formula & space group & case & theory & result \\
\hline
monoclinic Cr$_2$Ge$_2$TiZr & P2$_1$/m, monoclinic & double counting: fixed, bands: pbesol, kelvin: 600 & PBEsol+DMFT at 600 K with a fixed double counting & spectral weight on magnetic ions normalised to the total at the poorer edge of the DMFT energy gap, assigned 0 if there is no gap or a broad band sets it 0.00 % \\
trigonal Al$_2$HfSe$_5$ & P$\bar{3}$m1, trigonal & - & r2SCAN+rVV10 & net spin moment 0.0 Bohr magnetons per atom \\